DFT results

[r2SCAN+U] Ba4Fe2PtO10 (space group Cmce): magnetization = 0.37 T
[r2SCAN meta-GGA] La10Ga3Te3 (space group P-62m): magnetization = 0.077 T, spin polarization at the Fermi level = 10 %
[r2SCAN meta-GGA] FeNiAs (space group P4/nmm): magnetization = 0.81 T, spin polarization at the Fermi level = -23 %
[r2SCAN meta-GGA] Ni6Cu5Sn (space group Cmmm): magnetization = 0.037 T, spin polarization at the Fermi level = -14 %
[r2SCAN meta-GGA] ScSe (space group P-6m2): magnetization = 0.25 T, spin polarization at the Fermi level = -18 %
[r2SCAN meta-GGA] WMnRhIr (space group Pmmm): magnetization = 0.42 T, spin polarization at the Fermi level = -2 %
[r2SCAN meta-GGA] EuAsO2Cl (space group P2_1/m): magnetization = 0.83 T
[r2SCAN meta-GGA] Zr3TaFe8 (space group R3m): magnetization = 0.98 T, spin polarization at the Fermi level = 9 %
[r2SCAN+U] Ni2MnGeO6 (space group R3): magnetization = 0.12 T
[r2SCAN meta-GGA] Sr3YMg4 (space group P4/mmm): magnetization = 0.010 T, spin polarization at the Fermi level = -7 %
[r2SCAN+U] RbCaNpBr6 (space group P-31c): magnetization = 0.13 T
[r2SCAN meta-GGA] Ti6Cr7 (space group R-3m): magnetization = 0.020 T, spin polarization at the Fermi level = -2 %
[r2SCAN meta-GGA] VFe4Zn (space group F-43m): magnetization = 1.07 T, spin polarization at the Fermi level = 9 %
[r2SCAN meta-GGA] Mn3Sn2S2 (space group R-3m): magnetization = 0.87 T, spin polarization at the Fermi level = -50 %
[r2SCAN meta-GGA] Mn5S8 (space group C2/m): magnetization = 0.44 T, spin polarization at the Fermi level = 100 %
[r2SCAN meta-GGA] Ti2FeIr9 (space group P4/mmm): magnetization = 0.21 T, spin polarization at the Fermi level = 23 %